Calculated properties

r2SCAN+rVV10 predicts that a substrate-free ZrO$_2$ film with a thickness of 8 cation layers, cut parallel to the (101) plane of the polar Pca21 crystal (polar along c, each face carrying 5 H$_2$O per 37 Å² surface cell) (remark: not checked against measurements; it may have no barrier to the lower form; only metastable) has an expansion (+) or contraction (−) of the 7–8 cation layer spacing relative to bulk (numbering starts at the face the polarization points toward) of 0.5 %.
r2SCAN+rVV10 predicts that a slab model of the monoclinic Hf$_{0.5}$Zr$_{0.5}$O$_2$ ($\bar{1}$11) surface (P21/c, free-standing, 8 cation layers) (hafnium and zirconium occupying alternate planes, 4 H$_2$O added to each face of the 44 Å² cell) (remark: not checked against measurements; some molecules are loosely bound and turn easily; sensitive to the arrangement of H) has a Δd_7,8/d$_{bulk}$ (cation layers counted from the higher-vacuum-level face) of -0.2 %.
r2SCAN+rVV10 gives a substrate-free HfO$_2$ film with a thickness of 8 cation layers, cut parallel to the (011) plane of the polar Pca21 crystal (biaxially strained by -3%, bare surfaces, polar axis [001]) (remark: this method missed its lab check; it may have no barrier to the lower form; only metastable) an expansion (+) or contraction (−) of the 7–8 cation layer spacing relative to bulk (numbering starts at the face the polarization points toward) of -13.5 %.
r2SCAN+rVV10 predicts that a free-standing TiO$_2$(001) thin film (rutile, P42/mnm, 10 cation layers) (both in-plane lattice parameters strained by +2%, bare faces) (remark: this method missed its lab check) has a Δd_7,8/d$_{bulk}$ (cation layers counted from the higher-vacuum-level face) of -29.2 %, a Δd_8,9/d$_{bulk}$ (cation layers counted from the higher-vacuum-level face) of 39.9 % and a Δd_9,10/d$_{bulk}$ (cation layers counted from the higher-vacuum-level face) of -44.8 %.
r2SCAN+rVV10 gives a freestanding AlN thin film with (0001) orientation and 10 cation layers derived from the wurtzite structure (P63mc) (before adsorption) (remark: this method missed its lab check) an expansion (+) or contraction (−) of the 7–8 cation layer spacing relative to bulk (numbering starts at the face the polarization points toward) of -0.8 %, an expansion (+) or contraction (−) of the 8–9 cation layer spacing relative to bulk (numbering starts at the face the polarization points toward) of -0.7 % and an expansion (+) or contraction (−) of the 9–10 cation layer spacing relative to bulk (numbering starts at the face the polarization points toward) of -1.0 %.
r2SCAN+rVV10 gives a freestanding MgO thin film with (210) surfaces and 26 cation layers derived from the Fm-3m rocksalt structure (before adsorption) (remark: this method missed its lab check) a surface relaxation of the metal-layer spacing d_7,8 compared with the bulk crystal (first layer outermost, mean of both surfaces) of 0.1 %, a surface relaxation of the metal-layer spacing d_8,9 compared with the bulk crystal (first layer outermost, mean of both surfaces) of -0.2 %, a surface relaxation of the metal-layer spacing d_9,10 compared with the bulk crystal (first layer outermost, mean of both surfaces) of 0.2 %, a surface relaxation of the metal-layer spacing d_10,11 compared with the bulk crystal (first layer outermost, mean of both surfaces) of 0.0 %, a surface relaxation of the metal-layer spacing d_11,12 compared with the bulk crystal (first layer outermost, mean of both surfaces) of 0.0 % and a surface relaxation of the metal-layer spacing d_12,13 compared with the bulk crystal (first layer outermost, mean of both surfaces) of 0.0 %.
r2SCAN+rVV10 gives a free-standing (11-20) film of 10 cation layers cut from wurtzite (P63mc) GaN (with 3 HF taken up on each face per 29 Å² cell) (remark: not checked against measurements; some molecules are loosely bound and turn easily; sensitive to the arrangement of H) a Δd_7,8/d$_{bulk}$ (cation layers counted from the higher-vacuum-level face) of 3.1 %, a Δd_8,9/d$_{bulk}$ (cation layers counted from the higher-vacuum-level face) of -7.0 % and a Δd_9,10/d$_{bulk}$ (cation layers counted from the higher-vacuum-level face) of 17.7 %.